Computed values

According to HISS, Cl interstitial in low-density amorphous InGaZnO4 (5.53 g/cm³) (E_F at the CBM, referenced to ½Cl2) (remark: a learned potential made the glass; not checked against measurements) has a standard deviation over sites of the formation energy (charge -1) of 0.29 eV.
At the DFT-r2SCAN level, an extra Al atom in hydrogenated amorphous silicon carbonitride (SiCN:H) with 39% H (charge +1, mean over cells) (remark: not checked against measurements; the glass is a bond-switching model; a lower path may be missing) shows a barrier to migrate 10 Å from its lowest site of 3.44 eV.